Calculated properties

At the AM05 level, the rhenium silicide Re5Si in Cmmm, orthorhombic shows a volume of 14.2 Å3/atom.
According to hybrid DFT (HSE06), Au2Ag6Bi intermetallic in Immm, orthorhombic ([100]–[001] shear strain: +2.25%) (remark: doubtful) has a DOS within ~0.2 eV of EF of 0.219 states/eV per atom.
At the PET-MAD-S 1.6 (machine-learned potential) level, RaPbCl6 in R-3 shows an elastic constant C44 of 10.66 GPa, a Poisson's ratio (Voigt–Reuss–Hill average) of 0.291, an isotropic aggregate VP of 2.622 km s⁻¹, a vt (polycrystal) of 1.424 km s⁻¹ and an elastic Debye temperature θD of 154.2 K.
At the hybrid DFT (HSE06) level, the potassium ruthenium bismuth oxide KRuBi2O6 in R3, rhombohedral ((0001)-plane biaxial strain: -3.6%) shows a magnetic moment of 0.30 μB per atom.
According to DFT (r2SCAN), Nb8Mo6FeNi intermetallic in Fmmm, orthorhombic (P = 12 GPa) has a lattice parameter a of 6.314 Å, a b-axis lattice constant of 8.835 Å, a c lattice constant of 17.61 Å, a mass per unit volume of 9.694 g/cm3, an average nearest-neighbour interatomic distance of 2.667 Å and a shortest Ni nearest-neighbour distance of 2.673 Å.
According to DFT-LDA, Ag1 Ba2 F2 Li1 Te2 in P-4m2, tetragonal has a volume of 23.1 Å3/atom.
According to DFT (r2SCAN), the cesium lutetium scandium selenide Cs2LuScSe4 in R-3m, rhombohedral has a hole conductivity effective mass (directional harmonic mean) of 0.447 m₀, a shear modulus (VRH average) of 25.35 GPa, a VRH Young's modulus of 63.05 GPa, an elastic constant C11 of 74.96 GPa and an elastic constant C12 of 21.19 GPa.
At the DFT (r2SCAN) level, Cr4 Ga1 Se4 Te4 in F-43m, cubic (remark: doubtful: it includes the strain energy of another functional's geometry) shows a ΔEf of -0.29 eV per atom.